wurtzite Ga0.75Sc0.25N containing 4.17 at.% indium relative to total cations, relaxed lattice parameters and positions (zero stress), one Ga34Sc12In2N48 SQS, no configurational averaging by HSE (remark: this method missed its lab check) → calculated E_gap (counting any defect levels) 3.45 eV
wurtzite Al0.75Sc0.25N with Ga on 16.7% of the cation sites, (0001) film at -2% biaxial strain, one quasi-random Al28Sc12Ga8N48 cell, uniform polarization reversal through the layered hexagonal structure by HSE06 on r²SCAN+rVV10 geometries → calculated E_gap (at the transition state) 3.16 eV